Formula	Space group	System	Functional	Remark	Result
a stack of amorphous ZrO2 between Pt(111) electrodes	-	interface 1	r2SCAN meta-GGA	one small model of the interface; the same calculation in HSE06 failed its lab check on electron barriers	hole barrier height from the Fermi level to the oxide VBM 1.58 eV
amorphous Y$_2$O$_3$ film on amorphous SiO$_2$	-	O atom (bonded to 2 Si at 1.64 Å and 1 Y at 2.52 Å; 1.3 Å into the amorphous SiO2 from the interface) in a stack	HSE06 hybrid DFT	one small model of the interface	net charge on O from ground-state IAO population analysis -0.89 e
B-substituted wurtzite GaN (16.7% cation-site substitution)	-	(0001) film, equibiaxial strain +1%, one SQS realization, cell contents Ga$_{40}$B$_8$N$_{48}$	r2SCAN+rVV10	-	Q$_{Bader}$(Ga), mean 1.66 e; Q$_{Bader}$(B), mean 2.19 e; Q$_{Bader}$(N), mean -1.74 e
the gas-phase dissociative ionization e⁻ + HfCl(OEt) → HfCl⁺ + OEt + 2 e⁻	-	-	PBE0-D3(BJ)//ωB97X-D3(BJ)	not checked against measurements; the spin-orbit correction may lower a closed shell slightly too much; a structure keeps a stray imaginary mode	0 K thermochemical threshold energy 12.07 eV
dried amorphous SiO2, with strained, exposed Si and 1.4 free OH per nm²	-	reaction SiH3Me → SiCH5* + H* (SiH3Me = methylsilane), 1.45 nm² cell, gas at 10 Pa	transition-state theory on r2SCAN+rVV10	this method missed its lab check on sticking probabilities; one patch of a glass that a learned potential made; the product can fall back, so it assumes a further step that takes 1 s; the slab has a lower form; with estimated vibrations	common logarithm of the net per-site reaction rate in s⁻¹ at 150 °C, competition from other reactions ignored -0.3; common logarithm of the net per-site reaction rate in s⁻¹ at 250 °C, competition from other reactions ignored -0.2; common logarithm of the net per-site reaction rate in s⁻¹ at 350 °C, competition from other reactions ignored -1.3; common logarithm of the net per-site reaction rate in s⁻¹ at 450 °C, competition from other reactions ignored -2.9
InGaZnO4	P2/m	interstitial F next to interstitial H, Ga and Zn ordered in rows, charge +1, spin 1/2, about C1 symmetry, nucleus: In with 6 O at 2.15 to 2.26 Å, 3.16 Å from the atom with the most spin	DD-PBE0 on HSE06 geometries	a lower, rearranged state exists	indium-115 quadrupole coupling constant eQV_zz/h 206 MHz; spin-up minus spin-down electron count in the atom's Voronoi cell -0.001 electrons
amorphous In-Zn mixed oxide with a molar In-to-Zn ratio of 1:1	-	O atom (neighbours Zn at 1.93 Å (which has 4 O), Zn at 1.97 Å (3 O), In at 2.18 Å (5 O), In at 2.34 Å (5 O); 2.77 Å from the defect) at an O vacancy (charge 0; the missing O was bonded to 2 In and 1 Zn; nearest metals Zn at 1.7 Å, In at 1.7 Å, In at 2.1 Å, In at 3.2 Å and In at 3.4 Å)	LAK on r2SCAN geometries	such values missed their lab check; a learned potential made the glass	C_Q(¹⁷O) 2.38 MHz; electric-field-gradient (EFG) asymmetry η 0.43
asymmetric 90° grain boundary (-2 -2 1)/(1 2 -2) in C49 ZrSi2	-	-	PBEsol + Landauer transport	the same calculation in r2SCAN missed its lab check on pure metals' clean boundaries; nearly the same lattice carries on across it, as at a twin	area-specific resistance 2.88 fΩ m²; ⟨R⟩ for electrons impinging from the ($\bar{2}$ $\bar{2}$ 1) grain 47.5 %; ⟨R⟩ for electrons impinging from the (1 2 $\bar{2}$) grain 52.7 %; Landauer conductance divided by cross-sectional area 0.1740 ×10¹⁵ S/m²
bare AlN(10-10)	-	band of the umbrella of CH3 bonded to Al and Si (mixed with the umbrella of CH3 bonded to Si; one mode per cell) at the reacting site after the step SiMe3(NMe2) → SiMe3* + NMe2*, 0.9 nm² cell	DFT (PBEsol)	the product may have lower forms	ω$_{harm}$ 1216 cm-1
bare Mo(110) surface	-	bis(ethylbenzene)molybdenum adsorbed on a full inhibitor layer of trimethoxy(propyl)silane (bound by Si(nPr)(OMe)3 → SiC5H13O2* + CH2O* + ½ H2; 2.0 per nm²), less one molecule per cell,, cell footprint 1.54 nm²	r2SCAN+rVV10	not checked against measurements	molecular adsorption energy (negative if bound) -1.32 eV
gas-phase reaction W((CH3)3CN)2(N(CH3)2)2 → WH((CH3)3CN)2(N(CH3)2) + CH3NCH2	-	-	RPBE//PBE0-D3(BJ)	not checked against measurements	enthalpy of reaction at 298 K 109.4 kJ/mol
amorphous 4:1:1 indium-gallium-zinc oxide	-	In atom (bonded to 4 O; 2.87 Å from the defect) at an O vacancy holding one H (charge -1; as H on metal; the missing O was bonded to 3 In and 1 Ga; nearest metals In at 2.2 Å, In at 2.2 Å, Ga at 2.6 Å, In at 2.9 Å and In at 3.0 Å)	HSE06 on r2SCAN geometries	such values missed their lab check, which had only other elements; a learned potential made the glass; metals trap two of the electrons, and in HSE06 such forms are almost never as stable as charge +1; includes a lasting rearrangement of the glass	C_Q(¹¹⁵In) 150 MHz